First-principles data

With PET-OMAD-S (machine-learned potential), we obtain for HfZrSc2Ga4Sb4 in I4mm, No. 107 an enthalpy of mixing ΔH_mix from the I4mm end members HfSc3Ga4Sb4 and HfZr3Ga4Sb4 of 21.09 meV per atom.